Calculated properties

## amorphous oxide with a metal composition of In:Ga:Zn = 1:3:2, Ga atom (neighbours O at 1.82, 1.83, 1.87 and 1.88 Å; nearest metal Ga at 2.91 Å; 4.63 Å from the defect) at an O vacancy (charge +1; the missing O was bonded to 3 Ga; nearest metals Ga at 1.9 Å, Ga at 1.9 Å, Ga at 2.1 Å, Ga at 3.5 Å and Ga at 3.6 Å)
r2SCAN results
remark: a learned potential made the glass; this form is never the stable one in HSE06
net s spin on the atom (in its PAW sphere): 0.003 electrons
net p spin on the atom (in its PAW sphere): 0.002 electrons
net d spin on the atom (in its PAW sphere): 0.001 electrons

## low-density non-crystalline InGaZnO4 (mass density 5.24 g/cm³), Ga atom (neighbours O at 1.87, 1.90, 1.92, 1.93 and 1.98 Å; nearest metal Ga at 2.70 Å; 4.94 Å from the defect) at an O vacancy (charge +1; the missing O was bonded to 1 In, 1 Ga and 1 Zn; nearest metals In at 2.3 Å, Zn at 2.6 Å, Zn at 2.8 Å, Ga at 2.9 Å and In at 3.1 Å)
LAK on r2SCAN geometries results
remark: a learned potential made the glass; it may ionize in a larger cell; this form is never the stable one in HSE06
net s spin on the atom (in its PAW sphere): 0.004 electrons
net p spin on the atom (in its PAW sphere): 0.003 electrons
net d spin on the atom (in its PAW sphere): 0.001 electrons

## In-Zn-O in the amorphous phase (In:Zn at. ratio 1:1), In atom (neighbours O at 2.08, 2.14, 2.16, 2.17 and 2.19 Å; H at 2.43 Å; nearest metal Zn at 3.05 Å; 2.43 Å from the defect) at interstitial H (charge 0; as H on metal; nearest metals Zn at 1.7 Å, Zn at 1.8 Å, In at 2.4 Å, Zn at 3.2 Å and In at 3.3 Å)
HSE06 on r2SCAN geometries results
remark: a learned potential made the glass; the structure isn't a minimum in HSE06; this form is never the stable one in HSE06
net s spin on the atom (in its PAW sphere): -0.002 electrons
net p spin on the atom (in its PAW sphere): -0.002 electrons
net d spin on the atom (in its PAW sphere): 0.002 electrons

## amorphous In-Ga-Zn oxide (In:Ga:Zn = 1:4:1), In atom (neighbours O at 2.10, 2.10, 2.12, 2.14 and 2.17 Å; nearest metal Ga at 3.26 Å; 4.43 Å from the defect) at an O vacancy (charge +1; the missing O was bonded to 3 Ga and 1 Zn; nearest metals Ga at 1.7 Å, Ga at 2.0 Å, Ga at 2.4 Å, Zn at 2.6 Å and Ga at 3.6 Å)
LAK on r2SCAN geometries results
remark: a learned potential made the glass; this form is never the stable one in HSE06
net s spin on the atom (in its PAW sphere): 0.003 electrons
net p spin on the atom (in its PAW sphere): 0.001 electrons
net d spin on the atom (in its PAW sphere): 0.001 electrons

## Ga-Zn-O in the amorphous phase (Ga:Zn at. ratio 5:1), Ga atom (neighbours O at 1.90, 1.91, 1.91, 1.97 and 2.01 Å; nearest metal Ga at 2.84 Å; 5.17 Å from the defect) at an O vacancy (charge +1; the missing O was bonded to 3 Ga; nearest metals Ga at 1.9 Å, Ga at 2.1 Å, Ga at 2.4 Å, Ga at 2.4 Å and Ga at 3.2 Å)
LAK on r2SCAN geometries results
remark: a learned potential made the glass; this form is never the stable one in HSE06
net s spin on the atom (in its PAW sphere): 0.002 electrons
net p spin on the atom (in its PAW sphere): 0.002 electrons
net d spin on the atom (in its PAW sphere): 0.001 electrons

## Ga-Zn-O in the amorphous phase (Ga:Zn at. ratio 1:1), Ga atom (neighbours O at 1.85, 1.87, 1.96 and 2.24 Å; nearest metal Ga at 2.89 Å; 1.81 Å from the defect) with the most spin in its sphere at an O vacancy (charge +1; the missing O was bonded to 2 Ga and 1 Zn; nearest metals Ga at 1.8 Å, Ga at 1.9 Å, Zn at 2.6 Å, Ga at 3.5 Å and Ga at 3.8 Å)
LAK on r2SCAN geometries results
remark: a learned potential made the glass; this form is never the stable one in HSE06
net s spin on the atom (in its PAW sphere): 0.064 electrons
net p spin on the atom (in its PAW sphere): 0.077 electrons
net d spin on the atom (in its PAW sphere): 0.007 electrons

## amorphous Ga2O3, Ga atom (neighbours O at 1.82, 1.85, 1.88 and 1.88 Å; nearest metal Ga at 2.90 Å; 3.18 Å from the defect) at an O vacancy holding one H (charge 0; as H on metal; the missing O was bonded to 3 Ga; nearest metals Ga at 1.8 Å, Ga at 1.8 Å, Ga at 2.5 Å, Ga at 3.1 Å and Ga at 3.4 Å)
LAK on r2SCAN geometries results
remark: a learned potential made the glass; this form is never the stable one in HSE06
net s spin on the atom (in its PAW sphere): 0.005 electrons
net p spin on the atom (in its PAW sphere): 0.006 electrons
net d spin on the atom (in its PAW sphere): 0.001 electrons

## In-Ga-O in the amorphous phase (In:Ga at. ratio 1:5), O atom (neighbours Ga at 1.88 Å (which has 4 O), Ga at 1.92 Å (4 O), Ga at 1.96 Å (4 O); 1.71 Å from the defect) at an O vacancy (charge +1; the missing O was bonded to 3 Ga; nearest metals Ga at 1.8 Å, Ga at 1.8 Å, Ga at 2.1 Å, Ga at 3.6 Å and Ga at 3.7 Å)
LAK on r2SCAN geometries results
remark: a learned potential made the glass; this form is never the stable one in HSE06
net s spin on the atom (in its PAW sphere): 0.010 electrons
net p spin on the atom (in its PAW sphere): 0.047 electrons

## amorphous Ga-Zn oxide (Ga:Zn = 1:5), Zn atom (neighbours O at 1.90, 1.90, 2.09 and 2.13 Å; nearest metal Ga at 2.74 Å; 2.23 Å from the defect) at an O vacancy (charge +1; the missing O was bonded to 1 Ga and 3 Zn; nearest metals Ga at 1.5 Å, Zn at 1.9 Å, Zn at 2.2 Å, Zn at 2.3 Å and Zn at 3.4 Å)
r2SCAN results
remark: a learned potential made the glass; this form is never the stable one in HSE06
net s spin on the atom (in its PAW sphere): -0.003 electrons
net p spin on the atom (in its PAW sphere): 0.000 electrons
net d spin on the atom (in its PAW sphere): 0.010 electrons

## In-Zn-O in the amorphous phase (In:Zn at. ratio 1:5), O atom (neighbours Zn at 1.88 Å (which has 4 O), Zn at 1.91 Å (4 O), Zn at 1.91 Å (3 O); 3.13 Å from the defect) at an O vacancy (charge +1; the missing O was bonded to 4 Zn; nearest metals Zn at 1.8 Å, Zn at 2.1 Å, Zn at 2.3 Å, Zn at 2.6 Å and Zn at 3.6 Å)
r2SCAN results
remark: a learned potential made the glass; it may ionize in a larger cell; this form is never the stable one in HSE06
net s spin on the atom (in its PAW sphere): 0.007 electrons
net p spin on the atom (in its PAW sphere): 0.050 electrons

## amorphous In-Ga-Zn oxide (In:Ga:Zn = 3:1:2), Zn atom (neighbours O at 1.89, 1.99 and 2.06 Å; nearest metal Zn at 2.82 Å; 2.08 Å from the defect) with the most spin in its sphere at an O vacancy (charge +1; the missing O was bonded to 1 In, 1 Ga and 2 Zn; nearest metals Zn at 2.1 Å, Zn at 2.1 Å, In at 2.5 Å, Ga at 2.9 Å and Ga at 3.2 Å)
HSE06 on r2SCAN geometries results
remark: a learned potential made the glass; it may ionize in a larger cell; this form is never the stable one in HSE06
net s spin on the atom (in its PAW sphere): 0.070 electrons
net p spin on the atom (in its PAW sphere): 0.050 electrons
net d spin on the atom (in its PAW sphere): -0.001 electrons

## amorphous oxide with a metal composition of In:Ga:Zn = 1:1:2, In atom (neighbours O at 2.13, 2.17, 2.20, 2.33, 2.39, 2.46 and 2.57 Å; nearest metal Ga at 3.19 Å; 4.17 Å from the defect) at an O vacancy (charge +1; the missing O was bonded to 1 In, 1 Ga and 1 Zn; nearest metals Ga at 1.6 Å, In at 2.0 Å, Zn at 2.4 Å, Zn at 3.2 Å and Zn at 3.3 Å)
r2SCAN results
remark: a learned potential made the glass; this form is never the stable one in HSE06
net s spin on the atom (in its PAW sphere): 0.003 electrons
net p spin on the atom (in its PAW sphere): 0.000 electrons
net d spin on the atom (in its PAW sphere): 0.000 electrons

## amorphous In-Ga oxide (In:Ga = 1:1), In atom (neighbours O at 2.10, 2.15, 2.16, 2.17 and 2.23 Å; nearest metal In at 3.23 Å; 5.01 Å from the defect) at interstitial H (charge 0; as a hydroxyl; nearest metals Ga at 2.4 Å, Ga at 2.6 Å, In at 2.7 Å, In at 2.8 Å and Ga at 2.8 Å)
LAK on r2SCAN geometries results
remark: a learned potential made the glass; this form is never the stable one in HSE06
net s spin on the atom (in its PAW sphere): 0.002 electrons
net p spin on the atom (in its PAW sphere): -0.001 electrons
net d spin on the atom (in its PAW sphere): 0.001 electrons

## amorphous In-Ga-Zn oxide (In:Ga:Zn = 1:2:1), O atom (neighbours Zn at 2.05 Å (which has 4 O), Zn at 2.07 Å (4 O), In at 2.15 Å (4 O), In at 2.17 Å (5 O); 2.92 Å from the defect) at an O vacancy (charge +1; the missing O was bonded to 3 In and 1 Ga; nearest metals In at 2.4 Å, In at 2.4 Å, In at 2.6 Å, Ga at 2.9 Å and Zn at 3.1 Å)
LAK on r2SCAN geometries results
remark: a learned potential made the glass; it may ionize in a larger cell; this form is never the stable one in HSE06
net s spin on the atom (in its PAW sphere): 0.011 electrons
net p spin on the atom (in its PAW sphere): 0.075 electrons

## amorphous In-Ga-Zn oxide (In:Ga:Zn = 1:3:6), O atom (neighbours Ga at 1.87 Å (which has 4 O), Zn at 1.98 Å (4 O), Ga at 2.21 Å (4 O), Zn at 2.21 Å (4 O), Zn at 2.49 Å (5 O); 2.88 Å from the defect) at an O vacancy (charge +1; the missing O was bonded to 1 Ga and 2 Zn; nearest metals Zn at 1.8 Å, Ga at 1.8 Å, Ga at 2.8 Å, Zn at 2.9 Å and Zn at 3.4 Å)
LAK on r2SCAN geometries results
remark: a learned potential made the glass; it may ionize in a larger cell; this form is never the stable one in HSE06
net s spin on the atom (in its PAW sphere): 0.007 electrons
net p spin on the atom (in its PAW sphere): 0.036 electrons

## amorphous In-Ga-Zn oxide (In:Ga:Zn = 5:1:6), In atom (neighbours O at 2.09, 2.19, 2.26 and 2.30 Å; nearest metal Zn at 2.90 Å; 1.79 Å from the defect) with the most spin in its sphere at an O vacancy holding one H (charge 0; as H on metal; the missing O was bonded to 2 In and 2 Zn; nearest metals In at 1.8 Å, In at 2.0 Å, In at 2.5 Å, Zn at 2.5 Å and Zn at 2.8 Å)
HSE06 on r2SCAN geometries results
remark: a learned potential made the glass; it may ionize in a larger cell; this form is never the stable one in HSE06
net s spin on the atom (in its PAW sphere): 0.101 electrons
net p spin on the atom (in its PAW sphere): 0.056 electrons
net d spin on the atom (in its PAW sphere): 0.011 electrons